Calculated properties

| Compound | Space group | Case | Functional | Remark | Result |
|---|---|---|---|---|---|
| hexagonal MoPtS₄ | P-6m2 | +1.6% axial strain in the [11-20] direction | GGA-PBE | - | average DOS within approximately ±0.2 eV of the Fermi level 0.526 states/eV per atom |
| LaNi2Sn2 | I4/mmm | - | rev-vdW-DF2 | - | average DOS within approximately ±0.2 eV of the Fermi level 0.806 states/eV per atom |
| rhombohedral CdMnO₂ | R-3m | +0.75% equibiaxial strain in (0001) | revPBE | not the ground state; doubtful | average DOS within approximately ±0.2 eV of the Fermi level 0.146 states/eV per atom; degree of spin polarisation around EF 85.01 % |
| rock-salt niobium nitride | - | - | r²SCAN | - | average DOS within approximately ±0.2 eV of the Fermi level 0.468 states/eV per atom; average vF 8.314 10⁵ m/s |
| orthorhombic ordered Ta₀.₅Nb₀.₅ | Cmmm | - | GGA-PBE | - | average DOS within approximately ±0.2 eV of the Fermi level 1.436 states/eV per atom; average vF 5.247 10⁵ m/s |
| WTiSe4 | - | sheet | optB88-vdW | - | average DOS within approximately ±0.2 eV of the Fermi level 0.510 states/eV per atom |
| trigonal As₃B₂In | P3m1 | - | GGA-PBEsol | - | average DOS within approximately ±0.2 eV of the Fermi level 0.312 states/eV per atom; C11 152.4 GPa; C12 39.05 GPa; C13 40.93 GPa; C33 7.91 GPa; C44 -8.78 GPa |
| BiRuO3 | R3c | - | GGA-PBEsol | - | average DOS within approximately ±0.2 eV of the Fermi level 0.617 states/eV per atom |
| Pd3Ge2 | P-6m2 | on the lattice of Ni3Ge2 | r²SCAN | - | average DOS within approximately ±0.2 eV of the Fermi level 0.284 states/eV per atom |
| FeS (iron(II) sulfide) | - | two-dimensional (2D) nanosheet | DFT-LDA | - | average DOS within approximately ±0.2 eV of the Fermi level 0.481 states/eV per atom |
| Ni2Ge | P63/mmc | - | revPBE | - | average DOS within approximately ±0.2 eV of the Fermi level 0.600 states/eV per atom |
| Ti2ZnN2 | P4mm | at 10 GPa | GGA-PBE | - | average DOS within approximately ±0.2 eV of the Fermi level 0.473 states/eV per atom |
| orthorhombic CoAl (cobalt aluminide) | Pmm2 | Pm before optimization | GGA-PBE | - | average DOS within approximately ±0.2 eV of the Fermi level 0.741 states/eV per atom; degree of spin polarisation around EF -39.17 %; largest atomic spin magnetic moment 1.263 μB; energy relative to the Pmm2 phase 0.07 meV/atom |
| trigonal Co₂NiSi₆ | P-3m1 | at a pressure of 8 GPa | r²SCAN | - | average DOS within approximately ±0.2 eV of the Fermi level 0.199 states/eV per atom |
| HfTiGeSi3 | C2 | +2.4% biaxial strain in the (001) plane, other dimensions held | GGA-PBEsol | - | average DOS within approximately ±0.2 eV of the Fermi level 0.354 states/eV per atom |
| trigonal GaNbTe₂ | P-3m1 | - | GGA-PBE | - | average DOS within approximately ±0.2 eV of the Fermi level 0.358 states/eV per atom; average vF 3.622 10⁵ m/s |